Computed values

## tetragonal TiSrO3, Mg_Ti-H_i pair, charge -1, atom: Sr with 1 H at 2.43 Å and 12 O at 2.57 to 3.00 Å, 2.4 Å from the defect
HSE06 ΔSCF on r2SCAN geometries results
remark: such values missed their lab check, which had only other elements
Sr 3d core-electron binding energy shift (ΔCEBE) relative to the pristine lattice: -0.03 eV

## monoclinic ZrO2 [P21/c, #14], Sr_Zr-F_i pair, charge -3, atom: Sr with 7 O at 2.32 to 2.52 Å and 1 F at 2.49 Å, part of the defect
PBEsol ΔSCF on r2SCAN geometries results
remark: such values missed their lab check, which had only other elements
Sr 3d BE shift referenced to the strontium-on-zirconium defect with charge -2: 0.12 eV